First-principles data

r2SCAN meta-GGA predicts that Cu2Nb8O21 in C2/m has a V_zz at the Cu nucleus of 4.59 ×10²¹ V/m², a Cu quadrupolar asymmetry parameter η_Q of 0.71, a Cu quadrupolar coupling constant C_Q (absolute value) of 24.4 MHz and a maximum copper nuclear quadrupole resonance (NQR) frequency of 13.2 MHz.

r2SCAN meta-GGA gives orthorhombic ZrNi5B2 in Immm a Zr 4d PDOS at E_F (states/eV/Zr atom) of 0.43, a Ni 3d PDOS at E_F (states/eV/Ni atom) of 0.41 and a B 2p PDOS at E_F (states/eV/B atom) of 0.18.

r²SCAN+rVV10 gives triclinic C7H7N2NdO8 in P-1 a N_V (300 K) of 1.5e+21 cm^-3 and an energy spacing of the two uppermost valence bands of 0.03 eV.

r2SCAN meta-GGA gives orthorhombic YNiGe in Pnma a V_zz at the Ge nucleus of 6.63 ×10²¹ V/m², a Ge quadrupolar asymmetry parameter η_Q of 0.29, a Ge quadrupolar coupling constant C_Q (absolute value) of 31.4 MHz and a maximum germanium nuclear quadrupole resonance (NQR) frequency of 5.20 MHz.

r2SCAN meta-GGA predicts that monoclinic Ca2HfNbAs4 in P2/m has an elastic tensor component C46 of 24.9 GPa.

r2SCAN meta-GGA gives orthorhombic ErFeC2 in Amm2 a V_zz at the Fe nucleus of -6.56 ×10²¹ V/m², a Fe quadrupolar asymmetry parameter η_Q of 0.75, a V_zz at the C nucleus of 2.04 ×10²¹ V/m² and a C quadrupolar asymmetry parameter η_Q of 0.65.

r²SCAN+rVV10 predicts that monoclinic HfTeS in C2/m has a volume per atom of 28.0 Å^3/atom.

r²SCAN+rVV10 predicts that monoclinic Co2PdSn4Se12 in C2/m has a formation energy of -0.30 eV per atom.

r2SCAN meta-GGA predicts that hexagonal ZrVB4 in P6/mmm has an imaginary part of the dielectric constant due to interband transitions at 0.5 eV of 16, an imaginary part of the dielectric constant due to interband transitions at 0.75 eV of 23, an imaginary part of the dielectric constant due to interband transitions at 1 eV of 34, an imaginary part of the dielectric constant due to interband transitions at 1.25 eV of 41, an imaginary part of the dielectric constant due to interband transitions at 1.5 eV of 27 and an imaginary part of the dielectric constant due to interband transitions at 2 eV of 14.

HSE06 hybrid DFT predicts that monoclinic LiAgGaF5 in C2/c has a calculated minimum direct band gap of 4.64 eV, a calculated E_g (with SOC) of 4.54 eV and a calculated minimum direct band gap with spin-orbit coupling of 4.54 eV.

r2SCAN meta-GGA predicts that NbVWMo2 in P21/m has a Nb 4d PDOS at E_F (states/eV/Nb atom) of 0.39, a V 3d PDOS at E_F (states/eV/V atom) of 0.71, a W 5d PDOS at E_F (states/eV/W atom) of 0.32 and a Mo 4d PDOS at E_F (states/eV/Mo atom) of 0.34.

r2SCAN meta-GGA predicts that rhombohedral LaMg3Rh8 in R3m has a formation energy of -0.36 eV per atom.

r2SCAN meta-GGA gives tetragonal NbTcO4 in I41md a shortest Nb–O distance of 1.96 Å and a shortest Tc–O distance of 1.96 Å.

HSE06 hybrid DFT gives orthorhombic PbSe3 in Pnma a calculated minimum direct band gap of 0.53 eV, a calculated E_g (with SOC) of 0.22 eV and a calculated minimum direct band gap with spin-orbit coupling of 0.31 eV.

r2SCAN meta-GGA predicts that HfZrCu6 in R-3 has an imaginary part of the dielectric constant due to interband transitions at 0.5 eV of 32, an imaginary part of the dielectric constant due to interband transitions at 0.75 eV of 18, an imaginary part of the dielectric constant due to interband transitions at 1 eV of 23, an imaginary part of the dielectric constant due to interband transitions at 1.25 eV of 23, an imaginary part of the dielectric constant due to interband transitions at 1.5 eV of 22 and an imaginary part of the dielectric constant due to interband transitions at 2 eV of 21.

r²SCAN+rVV10 shifted to the HSE06 gap gives triclinic C12H8Br2CoN4 in P-1 a static index of refraction (electronic only) of 1.81, a high-frequency dielectric constant of 3.27, an index of refraction at 589 nm of 1.85, a Δn(λ → ∞) of 0.294, a birefringence at 589 nm of 0.320 and an Abbe number of 23.

r²SCAN+rVV10 predicts that CuNiMnSe3 in P21/m has an average volume of copper atoms by Bader partitioning of 12.5 Å³, an average volume of nickel atoms by Bader partitioning of 11.7 Å³, an average volume of manganese atoms by Bader partitioning of 10.9 Å³ and an average volume of selenium atoms by Bader partitioning of 26.6 Å³.

r²SCAN+U predicts that monoclinic Sr2Cu2TeO6Br2 in P21/c has a largest sphere-integrated spin magnetic moment of 0.68 μB and an energy difference E_non-AM − E_AM between the most stable non-altermagnetic and altermagnetic orders of -9.0 meV per magnetic atom.

r²SCAN+U predicts that rhombohedral Tl2AgFeF6 in R-3 has an energy separation to the next valence band of the same spin of 0.19 eV.

HSE06 hybrid DFT gives monoclinic K2FeF5·H2O in C2/c a size of the largest magnetic moment inside any iron atomic sphere of 4.10 μB and a size of the largest magnetic moment inside any fluorine atomic sphere of 0.11 μB.

r²SCAN+rVV10 shifted to the HSE06 gap gives UI2Br4 in P-1 a n (λ = 589 nm, E at 66° to b) of 2.64, a n (λ = 589 nm, E at 31° to b) of 2.72 and a refractive index at 589 nm at 23° to the c axis of 3.95.

r2SCAN meta-GGA gives orthorhombic YMg4Co in Pmma a DOS at the Fermi level of 0.41 per eV per atom.

r2SCAN meta-GGA predicts that hexagonal ordered Sc2CTe0.5S0.5 in P-6m2 has a volume per atom of 16.7 Å^3/atom.

r2SCAN meta-GGA gives LaAu4Ga in Cmcm a formation energy of -0.53 eV per atom.